Calculated properties

At the DFT (LDA) level, the (101) facet of MgZrN2 (I41/amd, tetragonal) (4.0 Å thick film) shows a surface energy σ of 1.67 J/m^2.